DFT-HSE06 gives TiCo4Al5 [P4/mmm] (remark: doubtful: it includes the strain energy of another functional's geometry) a formation energy of -0.46 eV per atom.
PET-MAD-S 1.6 (machine-learned potential) predicts that calcium gallium sulfide (CaGa2S4) [I4/m] has a formation energy of -1.26 eV per atom.
DFT-r2SCAN gives Nb4W2Ta3 [P-3m1] a formation energy of -0.01 eV per atom.
DFT-HSE06 predicts that InLi2CuF6 [R3] has a formation energy of -2.49 eV per atom.
SCAN+rVV10 predicts that Co7Mn [P-6m2] (remark: doubtful: it includes the strain energy of another functional's geometry) has a formation energy of 0.09 eV per atom.
DFT-r2SCAN predicts that ZnPb3S2Se2 [R3m] has a formation energy of -0.61 eV per atom.
DFT-PBEsol gives Ga6PAs2Sb3 [P1] (remark: doubtful: it relaxed to a cell whose proportions differ from the given one's by over 8%) a formation energy of -0.19 eV per atom.
DFT-r2SCAN gives CdSnPb2Te4 [R3m] (R3m ordering, 10% unlike pairs) a formation energy of -0.42 eV per atom.
DFT-HSE06 predicts that AuAgK2Rb2Sb2 [Pm] has a formation energy of -0.50 eV per atom.
SevenNet-0 (machine-learned potential) gives InAu4Ca5 [P4/mmm] a formation energy of -0.76 eV per atom.
SCAN gives Sr4Sb2O [I4mm] a formation energy of -1.77 eV per atom.
DFT-r2SCAN gives UAg2Ge2 [I4/mmm] a formation energy of -0.19 eV per atom.
DFT-PBEsol predicts that CaGd3Se4 [Cmmm] (remark: not the ground state) has a formation energy of -1.95 eV per atom.
DFT-r2SCAN predicts that AgSr2LiP2 [P-6m2] has a formation energy of -1.02 eV per atom.
TM predicts that PbCd3Te4 [Pm-3m] has a formation energy of -0.28 eV per atom.
r2SCAN+D3(BJ) gives C10H6Ga2F4N4 [C2/m] (remark: doubtful: it relaxed to a cell whose proportions differ from the given one's by over 8%) a formation energy of -0.40 eV per atom.
optB86b-vdW gives PtRh5TaTi [Pmm2] (remark: doubtful: it includes the strain energy of another functional's geometry) a formation energy of -0.68 eV per atom.
DFT-PBEsol predicts that CaBaPBr [R-3m] has a formation energy of -1.58 eV per atom.
SevenNet-0 (machine-learned potential) predicts that Pd4Pt2TiZr [P4/mmm] has a formation energy of -0.80 eV per atom.
PET-OMat-S (machine-learned potential) gives Ga2Mo3 [P4/mbm] a formation energy of 0.07 eV per atom.
DFT-r2SCAN gives Mn4CoRh7Al4 [P-43m] (remark: doubtful: it includes the strain energy of another functional's geometry) a formation energy of -0.79 eV per atom.
DFT-PBEsol predicts that LiNa2PSe4 [I-4] has a formation energy of -0.74 eV per atom.
DFT-r2SCAN gives RePt3O6 [Cmmm] a formation energy of -0.56 eV per atom.
SCAN gives SnIn2Ni5 [I4/mmm] (remark: doubtful: it includes the strain energy of another functional's geometry) a formation energy of -0.01 eV per atom.
MACE-MPA-0 (machine-learned potential) predicts that CoMn5 [P-62m] has a formation energy of -0.05 eV per atom.
SevenNet-0 (machine-learned potential) gives NbCo3Ge2 [P4/mmm] a formation energy of -0.19 eV per atom.
RPA@PBEsol predicts that PtCo3 [P-6m2] (remark: doubtful: it includes the strain energy of another functional's geometry) has a formation energy of 0.00 eV per atom.
r2SCAN+rVV10 gives Cr6WSi [Pm-3] a formation energy of 0.17 eV per atom.
MACE-MPA-0 (machine-learned potential) gives Be2Zn3SSe4 [R3m] a formation energy of -0.72 eV per atom.
DFT-PBEsol gives Na2MgBr2Cl2 [I4/mmm] a formation energy of -1.69 eV per atom.
DFT-r2SCAN predicts that TlLaTe2 [R-3m] has a formation energy of -1.36 eV per atom.
DFT-r2SCAN predicts that PtIn2GeO6 [R3] has a formation energy of -1.25 eV per atom.